DFT results

## CaIrIn4 [Pmma], (011)-oriented surface
r2SCAN meta-GGA results
WF: 3.2 eV

## SnTe2 [P-3m1]
vdW-DF3-opt2 results
V/N: 31 A^3/atom

## Mn6Co5Ge [Cmmm], (100)-oriented surface
r2SCAN meta-GGA results
WF: 4.4 eV

## ZrSn2Se4 [Pbam], (010) surface
r2SCAN+rVV10 results
E_surf: 0.2 J/m²